DFT results

Compound & Space group & Case & measured & Theory & Result \\
\hline
PbHgS2 & P3m1 & - & - & GGA-PBEsol & hole mass (harmonic mean over directions) 0.658 m_e \\
KCr₃O₈ & C2/m & spins antiparallel between neighbouring (010) planes & - & PBE0 & largest spin moment on one atom 2.761 μB \\
MgZnO₂ & P3m1 & - & - & PBE+D3 & energy relative to the Pm structure -1.83 meV/atom \\
Ba2MnSnO6 & P-3m1 & -0.5% uniaxial strain along [0001] & - & MACE-MPA-0 (machine-learned potential) & volume 15.6 Å³ per atom \\
GaAlO₃ & R32 & - & - & MACE-MPA-0 (machine-learned potential) & formation energy -2.57 eV per atom \\
Hf₃WO₈ & Pmmm & ε_biax = +1% in the (001) plane & - & GGA-PBEsol & longest distance from O to its first shell of neighbours 2.633 Å; strain normal to the (001) plane -0.957 % \\
CuInTe2 & R-3m & - & CuInTe2 (I-42d): formation enthalpy -107.1 kJ/mol & GGA-PBE & formation energy -0.21 eV per atom \\
CaCu5-type LaCo5 & P6/mmm & +2% biaxial strain in the (0001) plane & unstrained LaCo5 (CaCu5 type, P6/mmm): saturation moment per atom 1.18 μB (4.2 K) & r²SCAN+rVV10 & net magnetic moment 1.32 μB per atom \\